First-principles data

DFT (r2SCAN) gives an O atom (bonded to 4 In; 3.84 Å from the defect) at an O vacancy (charge +2; the missing O was bonded to 3 In and 1 Zn; nearest metals Zn at 1.9 Å, In at 2.3 Å, In at 2.6 Å, In at 2.7 Å and In at 3.2 Å) in amorphous In-Zn-O with In:Zn = 2:1 (remark: not checked against measurements; a learned potential made the glass; without the cell's charged background, about 0.2 eV higher per unit of positive charge; with the core hole its sign may differ) an initial-state ΔBE(O 1s) vs. the O mean in the defect-free film of -0.08 eV and a ΔE_B(O 1s, initial state) with respect to the same site in the defect-free cell of 0.19 eV.
DFT (r2SCAN) gives an O atom (bonded to 1 In, 1 Ga and 2 Zn; 3.28 Å from the defect) at interstitial H (charge -1; as H on metal; nearest metals Ga at 1.6 Å, Zn at 2.1 Å, Ga at 2.7 Å, Ga at 3.1 Å and Ga at 3.2 Å) in amorphous In-Ga-Zn oxide (In:Ga:Zn = 1:2:1) (remark: not checked against measurements; a learned potential made the glass; usually not the lowest form at this charge; includes a lasting rearrangement of the glass; without the cell's charged background, about 0.2 eV higher per unit of positive charge; with the core hole its sign may differ) an initial-state ΔBE(O 1s) vs. the O mean in the defect-free film of 0.66 eV and a ΔE_B(O 1s, initial state) with respect to the same site in the defect-free cell of -0.02 eV.
DFT (r2SCAN) gives an O atom (bonded to 1 Ga and 2 Zn; 3.21 Å from the defect) at an O vacancy holding two H (charge +2; as one H on metal and a hydroxyl; the missing O was bonded to 1 In, 1 Ga and 1 Zn; nearest metals Ga at 1.8 Å, In at 2.4 Å, Zn at 2.5 Å, Zn at 3.0 Å and Ga at 3.6 Å) in InGaZnO4 with an amorphous structure (remark: not checked against measurements; a learned potential made the glass; without the cell's charged background, about 0.2 eV higher per unit of positive charge; with the core hole its sign may differ) an initial-state ΔBE(O 1s) vs. the O mean in the defect-free film of -0.17 eV and a ΔE_B(O 1s, initial state) with respect to the same site in the defect-free cell of 0.28 eV.
DFT (r2SCAN) predicts that an O atom (bonded to 3 In and 1 Zn; 3.78 Å from the defect) at an O vacancy (charge +2; the missing O was bonded to 4 In; nearest metals In at 2.1 Å, In at 2.2 Å, In at 2.6 Å, In at 2.9 Å and In at 3.5 Å) in amorphous mixed oxide of indium, gallium and zinc in the atomic proportions 2:1:1 (remark: not checked against measurements; a learned potential made the glass; without the cell's charged background, about 0.2 eV higher per unit of positive charge; with the core hole its sign may differ) has an initial-state ΔBE(O 1s) vs. the O mean in the defect-free film of -0.14 eV and a ΔE_B(O 1s, initial state) with respect to the same site in the defect-free cell of 0.04 eV.